First-principles data

Calculations on ErRh2Si2 (I4/mmm) with PBE yield a formation enthalpy of -1.11 eV/atom.

With r2SCAN+rVV10, we obtain for CsMnCu3As2 (P-3m1) a magnetic moment per atom of 0.00 μB per atom.

With r2SCAN, we obtain for PaNi2B2 (C2/c) an atomic volume of 12.0 Å³/atom.

With PBE, we obtain for NdHg3 (Pm-3m) an atomic volume of 26.1 Å³/atom.